According to LAK on r2SCAN geometries, an O atom (bonded to 4 In; 3.08 Å from the defect) at interstitial H (charge -1; as H on metal; nearest metals In at 1.8 Å, In at 2.6 Å, In at 2.9 Å, In at 3.0 Å and In at 3.1 Å) in amorphous In-Ga-Zn oxide (In:Ga:Zn = 10:1:1) (remark: such values missed their lab check; a learned potential made the glass; the structure isn't a minimum in HSE06; usually not the lowest form at this charge) has a ¹⁷O QCC (C_Q) of -2.40 MHz.

According to LAK on r2SCAN geometries, an O atom (bonded to 3 In and 1 Zn; 3.65 Å from the defect) at interstitial H (charge +1; as a hydroxyl; nearest metals In at 2.6 Å, In at 2.6 Å, Ga at 2.6 Å, Ga at 2.7 Å and In at 3.0 Å) in In-Ga-Zn oxide (amorphous, 3:2:1 metal atomic ratio) (remark: such values missed their lab check; a learned potential made the glass) has a ¹⁷O QCC (C_Q) of -1.40 MHz.

At the HSE06 on r2SCAN geometries level, an O atom (bonded to 1 In and 3 Zn; 3.55 Å from the defect) at an O vacancy with one H 2.2 Å away (charge -1; as H on metal; the missing O was bonded to 3 In and 1 Ga; the metals nearest to the vacant site are Ga at 1.6 Å, In at 2.2 Å, In at 2.5 Å, In at 2.5 Å and Ga at 3.4 Å) in In-Ga-Zn oxide (amorphous, 2:1:2 metal atomic ratio) (remark: such values missed their lab check; a learned potential made the glass; it may ionize in a larger cell; metals trap two of the electrons, and in HSE06 such forms are almost never as stable as charge +1; the sign means little, as η is near 1) shows a ¹⁷O QCC (C_Q) of -2.60 MHz.

According to r²SCAN, an O atom (bonded to 3 Ga; 3.40 Å from the defect) at an O vacancy holding one H (charge +1; as H on metal; the missing O was bonded to 1 In and 2 Ga; nearest metals Ga at 1.8 Å, In at 2.3 Å, Ga at 3.0 Å, Ga at 3.6 Å and Ga at 3.7 Å) in amorphous In-Ga oxide (In:Ga = 1:5) (remark: such values missed their lab check; a learned potential made the glass; includes a lasting rearrangement of the glass) has a ¹⁷O QCC (C_Q) of 5.18 MHz and a η (EFG) of 0.71.